Computed values

monoclinic Ti3MoCo2SiGe2 [Pm, No. 6]
functional: GGA-PBEsol
remark: doubtful: the cell and its end members may not have kept one structure
alloy formation enthalpy from the Amm2 parent compounds Ti3MoCo2Si3 and Ti3MoCo2Ge3: 12.72 meV/atom